Calculated properties

| Compound | Space group | System | Theory | Remark | Result |
|---|---|---|---|---|---|
| InF₃⁻ formation through loss of neutral CO in DEA to gaseous InF₃(CO) | - | - | r²SCAN-D4//ωB97X-D3(BJ) | not checked against measurements | thermochemical reaction threshold ΔE(0 K) -2.05 eV |
| clean amorphous Al₂O₃ surface | - | ligand transfer O* + CCl4 → O-CCl3* + Cl*, which hands Cl to a top Al atom (originally bonded to 3 O), 1.11 nm^2 surface supercell | r²SCAN+rVV10 | not checked against measurements; one patch of a glass that a learned potential made | binding energy of the reactant on the surface before reaction (negative if bound) -0.67 eV; reaction energy ΔEr from the isolated reactants to the product -2.50 eV |
| reaction cyclo[CH(SiCl₃)CHCHCHCH]* → cyclo[CH(SiCl₂)CHCHCHCH]* + Cl* on Si-terminated NbSi₂(101̄2) | - | - | r²SCAN+rVV10//rev-vdW-DF2 | the same calculation in rev-vdW-DF2 missed its lab check; the surface itself rearranges | activation energy from the adsorbed reactant 1.35 eV; TS energy vs. gas-phase reactant -0.21 eV |
| bare Co(0001) surface | - | dicarbonyl(methylcyclopentadienyl)(nitrosyl)molybdenum adsorbed, simulation cell cross-section 0.84 nm² | r²SCAN+rVV10 | - | minimum interatomic distance between C of the adsorbed molecule and Co of the substrate surface 1.87 angstrom; minimum interatomic distance between N of the adsorbed molecule and Co of the substrate surface 1.88 angstrom; minimum interatomic distance between Mo of the adsorbed molecule and Co of the substrate surface 2.62 angstrom; adsorption-induced elongation of the molecule's longest-stretched N-O bond 12 %; Bader net charge of the adsorbate -1.56 e |
| amorphous-phase Si₂N₂O | - | reaction Si-N + NH3 → Si-NH2 + H-N of one molecule with one Si-N bond, at one Si–N bond (1.76 Å) chosen for its low-lying transition state, where the attacked Si has 2 O and 2 N neighbors and the leaving N has 3 Si, at 116° and 130° to the bond | rev-vdW-DF2 on r²SCAN+rVV10 geometries | not checked against measurements; a learned potential made the glass | insertion energy of the intact molecule from the gas phase to a site beside the bond in the empty glass 0.03 eV |
| In-Ga-Zn oxide (amorphous, 1:3:6 metal atomic ratio) | - | O atom (bonded to 1 In, 1 Ga and 2 Zn; 3.43 Å from the defect) at an O vacancy holding one H (charge +1; as H on metal; the missing O was bonded to 2 Ga and 1 Zn; nearest metals Ga at 1.8 Å, Zn at 2.3 Å, Ga at 2.3 Å, Zn at 3.1 Å and Ga at 3.1 Å) | LAK on r²SCAN geometries | such values missed their lab check; a learned potential made the glass | C_Q(¹⁷O) -2.45 MHz |
| bcc W(110) slab with one O adsorbate atom per surface supercell | - | surface unit cell of area 114 Å² | r²SCAN + Boltzmann transport | this method missed its lab check | drift-momentum loss fraction 1 − p on electron scattering (specular = 0) 0.231; thickness-normalized surface resistivity contribution, Δρ·t per surface, thick film, current-direction average 3.37 μΩ cm nm; dρ/d(1/t) per surface in the thick-film limit, J ∥ [001] 3.93 μΩ cm nm; dρ/d(1/t) per surface in the thick-film limit, J ∥ [11̄0] 2.80 μΩ cm nm; σd (diffuse scattering, per defect) 21.7 Å²; added resistivity × thickness versus the clean surface, scaled to one defect per nm² 3.15 μΩ cm nm |
| amorphous In-Ga-Zn oxide (In:Ga:Zn = 1:4:1) | - | O atom (bonded to 1 In and 2 Ga; 3.71 Å from the defect) at interstitial H (charge -1; as H on metal; nearest metals Ga at 1.6 Å, Zn at 2.5 Å, Ga at 2.7 Å, In at 2.9 Å and In at 3.3 Å) | HSE06 on r²SCAN geometries | such values missed their lab check; a learned potential made the glass; usually not the lowest form at this charge | C_Q(¹⁷O) 5.74 MHz |
| C6H8 (1,3-cyclohexadiene) adlayer on Ir(111) | - | 1.61 nm² cell, chd: 1,3-cyclohexadiene | rev-vdW-DF2 | - | work function at an adsorbate density of 0.6 nm⁻² 4.99 eV; Bader net charge per adsorbed species (mean) at 0.6/nm² -0.05 e; work function at an adsorbate density of 1.2 nm⁻² 4.47 eV; Bader net charge per adsorbed species (mean) at 1.2/nm² -0.12 e; work function at an adsorbate density of 1.9 nm⁻² 4.09 eV; Bader net charge per adsorbed species (mean) at 1.9/nm² -0.17 e |
| a-InGaZnO₄ at a low density of 5.24 g/cm³ | - | In atom (with a share of the trapped electrons; neighbours O at 2.16, 2.17, 2.32 and 2.39 Å; nearest metal Ga at 2.64 Å; 2.59 Å from the defect) at an O vacancy holding one H (charge -1; as H on metal; the missing O was bonded to 2 Ga and 1 Zn; nearest metals Ga at 2.0 Å, Ga at 2.2 Å, In at 2.6 Å, Zn at 2.6 Å and Ga at 3.3 Å) | LAK ΔSCF on r²SCAN geometries | not checked against measurements; a learned potential made the glass; it may ionize in a larger cell; metals trap two of the electrons, and in HSE06 such forms are almost never as stable as charge +1; without the cell's charged background, about 0.2 eV higher per unit of positive charge | XPS chemical shift ΔEb of the In 3d level relative to its mean in the defect-free film -0.34 eV |
| O interstitial in an Ru(0001)/amorphous Al₂O₃/Ru(0001) stack | - | at interface 2, 1.4 Å away from the last atomic plane of the electrode, 10.5×10¹³ cm⁻² | LAK | one site in one model | defect-induced gain in Bader electrons of the electrode -1.07; oxygen Bader charge -1.37 e |
| gaseous Zn(NCO)2 | - | - | PBE0-D3(BJ) | - | dipole moment 0.61 D; energy of the highest occupied molecular orbital -8.57 eV; theoretical E_gap (HOMO-LUMO) 7.11 eV; ZPE 70.1 kJ mol⁻¹; standard molar entropy at 298 K 365 J/(mol K); harmonic wavenumber of the strongest infrared band 2362 1/cm |
| Ge-Ge bond oxidation by HO₂⁻ in water (Ge cluster model GeHF₂-GeH₃) | - | with 3 extra water molecules treated explicitly, 1 mol L⁻¹ etchant, oxidation via a multistep mechanism | ωB97M-V/SMD//B3LYP-D4 | this method missed its lab check; the change with temperature is unreliable; probably too high, as this functional overestimates saddles with a long O-O bond; ωB97M-V's barriers for Ge and SiGe are far above those from measured etch rates | maximum Gibbs energy rise from the reactants or any on- or off-path minimum to a later transition state at 80 °C 99.2 kJ mol⁻¹; log10 k (Eyring, per bond, k in s⁻¹, 80 °C, 1 M etchant) -1.8 |
| geminal-silanol-terminated α-quartz SiO₂(0001) (9.7 OH nm⁻²) | - | etch step (*O)SiF3 + COF2(g) → *OCOF + SiF4(g) (COF2 breaking the last Si-O back bond; once the site has reacted with 1 HF), supercell cross-section 1.44 nm² | r²SCAN+rVV10 | - | highest occupied orbital energy ε_HOMO of the slab relative to E_vac (post-step, any volatile product removed) -8.17 eV; vacuum-aligned lowest unoccupied level of the product slab, free of gaseous products -1.94 eV; Δμ⊥ per cell (outward positive, post-step minus pre-step surface, any gas product gone) -0.02 e Å |
| cleavage of the WHF₃–F bond in gas-phase WHF₄ | - | - | CCSD(T)//ωB97X-D3(BJ) | not checked against measurements | bond dissociation energy D_0 4.88 eV |
| In-Ga-Zn oxide (amorphous, 5:1:6 metal atomic ratio) | - | O atom (bonded to 3 In; 3.02 Å from the defect) at an O vacancy holding two H (charge 0; as two H on metals; the missing O was bonded to 1 In, 1 Ga and 1 Zn; nearest metals Zn at 1.9 Å, Ga at 1.9 Å, In at 2.3 Å, Zn at 3.4 Å and Zn at 3.5 Å) | DFT (r2SCAN) | such values missed their lab check; a learned potential made the glass | C_Q(¹⁷O) 3.39 MHz; asymmetry parameter η of the electric field gradient tensor 0.85 |
| clean (100) surface of TiN | - | N atom (bonded to 2 C and Zr, and to Ti of the surface; one of 3 alike) of intact adsorbed Zr(NMe2)4, θ = 0.86 nm⁻² | PBEsol ΔSCF on r²SCAN+rVV10 geometries | its lab check passed, but had no case like this; the hole is probably overscreened in this small cell | binding energy of the N 1s photoemission line (zero at the Fermi level, calibrated using one measured line) 399.16 eV; EB(N 1s) − EB(substrate N 1s) 1.73 eV |
| otherwise H-terminated Ge(001)-(2×1) | - | reaction SiHCl3(g) → SiHCl2* + Cl* (dissociative adsorption) at the two atoms of one dimer (bare Ge and bare Ge), periodic surface cell, 2.56 nm² | HSE06-D3(BJ)//r²SCAN+rVV10 with a ωB97M-V cluster correction | r2SCAN+rVV10 missed its lab check on barriers | activation barrier from the adsorbed state 0.47 eV; transition state energy with respect to the isolated reactants -0.04 eV; reverse barrier 1.73 eV; overall energy barrier (largest rise from any state to a later one) 0.47 eV |
| monoclinic HfO₂ | P2₁/c | Al substituting for Hf next to a missing O atom (AlHf–VO), charge +2, spin 1/2, on the O site with 3 Hf at a mean 2.08 Å, about C1 symmetry, nucleus: Hf with 7 O at 2.03 to 2.26 Å, 4.32 Å from the atom with the most spin | hybrid DFT (HSE06) | - | N↑ − N↓ in the atom's Voronoi cell 0.003 electrons; l = 1 component of the spin population in the atom's PAW sphere 0.001 electrons; atomic d spin population ρd (PAW sphere) 0.002 electrons |
| amorphous In-Ga-Zn oxide (In:Ga:Zn = 2:3:1) | - | O atom (bonded to 3 Ga; 2.87 Å from the defect) at an O vacancy (charge +2; the missing O was bonded to 1 In, 2 Ga and 1 Zn; nearest metals Ga at 1.9 Å, Ga at 2.2 Å, Zn at 2.3 Å, In at 2.7 Å and Ga at 3.0 Å) | HSE06 on r²SCAN geometries | such values missed their lab check; a learned potential made the glass | C_Q(¹⁷O) 5.75 MHz |
| gaseous TaO(OH) | - | name: hydroxooxotantalum | binary-encounter-Bethe (BEB) theory on Hartree-Fock orbitals with an ωB97M-V threshold | not checked against measurements; Hartree-Fock's electronic state may differ from DFT's; spin-contaminated | rate coefficient for ionization by electron impact (Maxwell–Boltzmann distribution, k_BT_e = 2 eV) 6.5e-16 m³/s; rate coefficient for ionization by electron impact (Maxwell–Boltzmann distribution, k_BT_e = 3 eV) 3.4e-15 m³/s; rate coefficient for ionization by electron impact (Maxwell–Boltzmann distribution, k_BT_e = 5 eV) 1.6e-14 m³/s; rate coefficient for ionization by electron impact (Maxwell–Boltzmann distribution, k_BT_e = 10 eV) 6.4e-14 m³/s |
| a random fcc Ag0.917Zn0.083 alloy | - | - | DFT (r2SCAN) | - | ⟨q_Bader(Ag)⟩ -0.03 e; ⟨q_Bader(Zn)⟩ 0.30 e |
| t-ZrO₂ | - | Zn in an interstitial position (Znᵢ) | DFT (r2SCAN) | - | nearest-neighbour distance dNN of Zn (neighbour: O), charge 0 1.99 angstrom |
| Mg-decorated (101̄2)[12̄10] symmetric tilt grain boundary in hcp Ru | - | dopant on Ru site, 1.46 dopant atoms/nm² | LAK + Landauer transport | the same calculation in r2SCAN missed its lab check on pure metals' clean boundaries; may not be converged | solute-induced increase in specific grain boundary resistance 0.043 fΩ m²; RA 0.594 fΩ m²; mean electron reflection probability 50.9 %; G/A (Landauer) 0.8582 ×10¹⁵ S/m² |
| In-Ga-Zn oxide (amorphous, 5:1:3 metal atomic ratio) | - | O atom (neighbours Ga at 1.86 Å (which has 4 O), Zn at 1.90 Å (4 O), Zn at 1.94 Å (4 O)), melt-quench model no. 2, without defects, 1 eV smearing, energy calibration from the experimental ZnO peak position | r²SCAN with half a core hole | such values missed their lab check; a learned potential made the glass | X-ray absorption onset E_onset at the O K edge (0.25 Mb criterion) 532.08 eV; O K-edge XAS centroid (528–548 eV) 538.88 eV; location of the 1st of 3 maxima in the O K-edge absorption cross-section 534.7 eV; hν at the 2nd of 3 O K-edge absorption maxima 536.8 eV; energy of the 3rd of 3 peaks in the O K-edge XAS spectrum 544.1 eV |
| SiH₄(ads) on surface-fluorinated wurtzite-structure ZnO(101̄0) with 11.9 F per 100 Å² | - | adsorbed as the whole molecule, 0.75 per square nanometre | r²SCAN+rVV10 | the surface is metastable, as it has a lower form | shortest bond from adsorbate H to surface Zn 2.08 angstrom; maximum change in Si–H bond length upon adsorption 0.026 angstrom |
| an isolated pair of neutral I and W atoms | - | lowest electronic state found, relative to the separate atoms | scalar-relativistic CCSD(T) | not checked against measurements; lacks spin-orbit coupling, which matters here | interaction energy ΔE_int at 2 Å 1.956 eV; interaction energy ΔE_int at 2.2 Å -1.457 eV; interaction energy ΔE_int at 2.4 Å -2.779 eV |
| tetragonal (P42/nmc) Hf0.5Zr0.5O2 with Ge on 3.12% of the cation sites and uncompensated vacancies on 1.56% of the O sites | - | stress-free, one quasi-random Zr16Hf15GeO63 cell | r²SCAN+rVV10 | not checked against measurements; the tetragonal cell is distorted, and is tetragonal only on average; the atoms moved further after the cell was relaxed, which leaves some stress | direction-averaged optical permittivity 4.97 |
| one CH4 molecule on free-standing monolayer h-BN with a ten-atom hole (two fused rings) whose 8 rim atoms each carry one H | - | at the permeation transition state, relaxed defect with two inequivalent sides, one labeled upper | r²SCAN+rVV10 | - | height of its centre of mass above the sheet's mid-plane 0.12 Å; in-plane separation between the molecular center of mass (COM) and the center of the defect 0.24 angstrom; q_Bader(molecule) -0.01 e; shortest distance from the molecule's H to the sheet's H 1.89 Å; shortest contact distance d_min from C in the molecule to H in the sheet 2.45 angstrom; shortest contact distance d_min from H in the molecule to B in the sheet 2.54 angstrom |
| monoclinic HfO2(001) on amorphous SiO2 | - | O atom (bonded to 2 Si at 1.69 to 1.70 Å and 1 Hf at 2.33 Å; 0.6 Å into the amorphous SiO2 from the interface) in a stack | PBEsol ΔSCF on HSE06 geometries | atoms' shifts narrowly missed their lab check; one small model of the interface; includes this model's interface dipole | ΔBE of O 1s (reference: mean line inside monoclinic HfO₂) 2.00 eV; initial-state part of the O 1s shift (relative to the mean line inside the monoclinic HfO2) 1.03 eV; final-state (screening) part of the O 1s shift (relative to the mean line inside the monoclinic HfO2) 0.97 eV |
| aqueous-phase conversion of [Ru(H₂O)₆]³⁺ to [Ru(C₅H₈NO₂)(H₂O)₄]²⁺ by uptake of C₅H₈NO₂⁻ and loss of 2 H₂O | - | ligand, in any protonation state: L-prolinate | PBE0-D3(BJ)/SMD//B3LYP-D4 with 12 explicit outer waters | the same calculation in ωB97M-V/SMD missed its lab check; the method's mean absolute error on like measurements is 2.2 log units | log stability constant (log₁₀ K) at 25 °C 16.4 |
| a free-standing (0001) film of 6 cation layers cut from wurtzite (P63mc) AlN | - | 2×2 cell, with 3 × (F⁻ added on the positive face and H⁺ added on the negative face) per 33 Å² cell | r²SCAN+rVV10 | not checked against measurements | E_surf (mean of both faces, relative to the crystal and free HF at 0 K) 0.03 J/m2; excess energy over bulk wurtzite (space group P63mc) and isolated HF at 0 K 5.7 meV per cation; E_ads per charge pair put on the faces of the bare film by taking up HF (negative if favourable) -5.505 eV |